Calculated properties

We ran dielectric-dependent PBE0 on amorphous La0.9Si0.1O1.55 on GaN (remark: a learned potential made the glass) and found that its calculated insulator bandgap Eg is 5.44 eV.
When amorphous Al0.9Mg0.1O1.05N0.26 on GaN is calculated with dielectric-dependent PBE0 (remark: a learned potential made the glass), the calculated insulator bandgap Eg is 5.93 eV.
When a gallium nitride channel with an Al0.5B0.5O0.33N0.78 dielectric is calculated with dielectric-dependent PBE0 (remark: a learned potential made the glass), the calculated insulator bandgap Eg is 5.27 eV.
When a gallium nitride channel with a La0.6Si0.4O1.46N0.16 dielectric is calculated with dielectric-dependent PBE0 (remark: a learned potential made the glass), the calculated insulator bandgap Eg is 5.36 eV.
When a 4H-SiC channel with a scandium tantalate dielectric is calculated with dielectric-dependent PBE0 (remark: a learned potential made the glass), the calculated insulator bandgap Eg is 5.74 eV.
We ran dielectric-dependent PBE0 on amorphous Ge0.7Si0.3O2 on GaN (remark: a learned potential made the glass) and found that its calculated insulator bandgap Eg is 7.45 eV.
We ran dielectric-dependent PBE0 on a 4H-SiC channel with an Er0.5Si0.5O1.5N0.17 dielectric (remark: a learned potential made the glass; 4f levels left out) and found that its calculated insulator bandgap Eg is 6.40 eV.
We ran dielectric-dependent PBE0 on a gallium nitride channel with an Al2Zr2O7 dielectric (remark: a learned potential made the glass) and found that its calculated insulator bandgap Eg is 6.33 eV.
We ran dielectric-dependent PBE0 on a 4H-SiC channel with a Hf0.2Ti0.8O2 dielectric (remark: a learned potential made the glass) and found that its calculated insulator bandgap Eg is 4.81 eV.
When a 4H-SiC channel with a Ta0.7Si0.3O2.35 dielectric is calculated with dielectric-dependent PBE0 (remark: a learned potential made the glass), the calculated insulator bandgap Eg is 6.19 eV.
When a 4H-SiC channel with a Nb0.9Zr0.1O2.45 dielectric is calculated with dielectric-dependent PBE0 (remark: a learned potential made the glass), the calculated insulator bandgap Eg is 5.38 eV.
We ran dielectric-dependent PBE0 on a gallium nitride channel with an Al0.6Nb0.4O1.9 dielectric (remark: a learned potential made the glass) and found that its calculated insulator bandgap Eg is 6.29 eV.